Calculated properties

VIrRhCo (#47), at 8 GPa by DFT-LDA → volume 12.0 Å³/atom
Ba₂CuH₆ (#139) by r2SCAN meta-GGA → density 4.755 g/cm³, mean distance to the nearest neighbour 2.118 Å, lattice constant a 4.020 Å, lattice constant c 14.88 Å, mean distance from the H site to its first shell of neighbours 2.606 Å
YAgSe₂ (#12), ε_biax = +3% in the (100) plane, all other strains zero by r2SCAN meta-GGA → computed band gap 2.19 eV
HfTiIr₂Co₂Ga₂ (#115), in the HfMnIr₂Co₂Ga₂ lattice by mBEEF → density of states within about 0.2 eV of the Fermi level 0.256 states/eV per atom, spin polarisation near the Fermi level 95.86 %, largest spin moment on one atom 1.268 μB
RbK₄AgAs₂ (#166) by r2SCAN meta-GGA (remark: doubtful) → hole mass (harmonic mean over directions) 1.051 m_e
Pd₄NiAuSn₂ (#47) by DFT-LDA → density of states within about 0.2 eV of the Fermi level 0.478 states/eV per atom
NaLiHgTe₂ (#119) by DFT-LDA → formation energy -0.61 eV/atom
TaMoFe₄ (#164) by DFT (PBEsol) (remark: doubtful) → volume 12.0 Å³/atom